First-principles data

1. Sm2Mn2Fe15 (R-3m): r2SCAN meta-GGA energy of formation 0.06 eV/atom
2. LiCdAs (P4/nmm, #129): r2SCAN meta-GGA net moment 0.00 μB/atom
3. Hf2Al4C5 (R-3m, #166): r2SCAN meta-GGA density 6.71 g/cm³, energy above competing phases 19 meV/atom, cohesive energy 6.45 eV/atom, states at Fermi level 0.16 per eV per atom
4. K2SiAs2 (Ibam, #72): r²SCAN+rVV10 volume 29.0 Å³/atom
5. Mn4Fe2Ga3 (P-3m1), (01-13) surface: r2SCAN meta-GGA work function 4.54 eV
6. B2 ZrRu: r2SCAN meta-GGA net moment 0.00 μB/atom
7. (0 2 1) Sr4V4O11 surface (Pm, #6): r2SCAN meta-GGA surface energy 0.98 J/m2
8. Sr2AuSb (Fm-3m): HSE06 hybrid DFT calculated least direct gap 0.98 eV, calculated band gap with spin-orbit coupling 0.71 eV